Q: What does transition-state theory on rev-vdW-DF2//r2SCAN+rVV10 give for the reaction Ru(chd)(CO)2* + H2 → Ru(chd)(CO)2(H2) (which leaves the surface) on product state of Ru(chd)(CO)₃ → Ru(chd)(CO)₂* + CO on amorphous HfO₂ with 6.7 OH per nm² (1.19 nm² cell, gas at 10 Pa) (remark: not checked against measurements; one patch of a glass that a learned potential made)?
A: The lg(r_net / s⁻¹) per site, competing pathways excluded, T = 150 °C is -1.6, the lg(r_net / s⁻¹) per site, competing pathways excluded, T = 250 °C is -0.5, the lg(r_net / s⁻¹) per site, competing pathways excluded, T = 350 °C is 0.2 and the lg(r_net / s⁻¹) per site, competing pathways excluded, T = 450 °C is 0.8.

Q: What does transition-state theory on optB88-vdW//r2SCAN+rVV10 give for the reaction [C6H6N]* + ZnEt2 → Et* + [C6H6N]ZnEt (ZnEt2 = diethylzinc) at a full inhibitor layer of aniline (bound by aniline → C6H6N* + ½ H2; 4.5 per nm²) on clean TiN(100) surface (1.78 nm² cell, gas at 10 Pa) (remark: not checked against measurements; from a constrained structure, not a true saddle; with estimated vibrations)?
A: The lg(r_net / s⁻¹) per site, competing pathways excluded, T = 150 °C is -19.8, the lg(r_net / s⁻¹) per site, competing pathways excluded, T = 250 °C is -15.9 and the lg(r_net / s⁻¹) per site, competing pathways excluded, T = 350 °C is -13.3.

Task: estimate the transition-state theory on r2SCAN+rVV10 result for the reaction Hf(NMe2)4 → Hf(NMe2)3* + NMe2* (Hf(NMe2)4 = tetrakis(dimethylamido)hafnium) at a full inhibitor layer of butanoic acid (bound by nPrCOOH → C4H7O2* + ½ H2; 6.1 per nm²) on clean copper (111) surface (1.48 nm² cell, gas at 10 Pa) (remark: not checked against measurements; a lower path may exist; a structure isn't fully relaxed; from a constrained structure, not a true saddle; the final products' energy is unknown; the inhibitors move aside, over an unknown barrier; with estimated vibrations).
Answer: lg(r_net / s⁻¹) per site, competing pathways excluded, T = 150 °C -72.5, lg(r_net / s⁻¹) per site, competing pathways excluded, T = 250 °C -59.7 and lg(r_net / s⁻¹) per site, competing pathways excluded, T = 350 °C -50.9

Task: estimate the transition-state theory on ωB97M-V//r2SCAN+rVV10 result for the reaction O-H* + Ru(EtCp)2 → O-Ru(EtCp)* + EtCpH (Ru(EtCp)2 = bis(ethylcyclopentadienyl)ruthenium) at a full inhibitor layer of (dimethylamino)dimethyl(3,3,3-trifluoropropyl)silane (bound by SiMe2(C2H4CF3)(NMe2) + H* → SiC5H10F3* + C2H7N; 2.1 per nm²) on amorphous SiO2 with 4.1 OH per nm² (1.45 nm² cell, gas at 10 Pa) (remark: not checked against measurements; an unconfirmed saddle; one patch of a glass that a learned potential made; the separated products may be too high; the slab has a lower form; with estimated vibrations).
Answer: lg(r_net / s⁻¹) per site, competing pathways excluded, T = 150 °C -29.4, lg(r_net / s⁻¹) per site, competing pathways excluded, T = 250 °C -24.4 and lg(r_net / s⁻¹) per site, competing pathways excluded, T = 350 °C -21.0

Task: estimate the transition-state theory on optB88-vdW//r2SCAN+rVV10 result for the reaction WF6 → WF5* + F* at a full inhibitor layer of butanethiol (bound by BuSH → C4H9S* + ½ H2; 6.1 per nm²), less one molecule per cell, on clean tungsten (110) surface (1.48 nm² cell, gas at 10 Pa) (remark: not checked against measurements; a lower path may exist; from a constrained structure, not a true saddle; the inhibitors move aside, over an unknown barrier; the product can fall back, so it assumes a further step that takes 1 s; the reference layer relaxed to a lower form; the top may be a constrained point on the way into the layer; with estimated vibrations).
Answer: lg(r_net / s⁻¹) per site, competing pathways excluded, T = 250 °C 3.9, lg(r_net / s⁻¹) per site, competing pathways excluded, T = 400 °C 3.3 and lg(r_net / s⁻¹) per site, competing pathways excluded, T = 550 °C 0.5

Task: estimate the transition-state theory on rev-vdW-DF2//r2SCAN+rVV10 result for the reaction HfCp2Me2 → C12H15Hf* + H* (by C-H scission; HfCp2Me2 = bis(cyclopentadienyl)dimethylhafnium) at a full inhibitor layer of acetylacetone (enol) (bound by Hacac → C5H7O2* + ½ H2; 2.5 per nm²), less one molecule per cell, on clean ruthenium (0001) surface (1.57 nm² cell, gas at 10 Pa) (remark: not checked against measurements; assumes that the H is carried off; with estimated vibrations).
Answer: lg(r_net / s⁻¹) per site, competing pathways excluded, T = 150 °C 0.2, lg(r_net / s⁻¹) per site, competing pathways excluded, T = 250 °C -0.5 and lg(r_net / s⁻¹) per site, competing pathways excluded, T = 350 °C -1.0